Calculated properties

Within PET-MAD-S 1.6 (machine-learned potential), a neutral vacant Al site in Pt3In5Al (#156) (36-atom supercell, referenced to the pure elements) is found to have a formation energy E_f of 1.85 eV.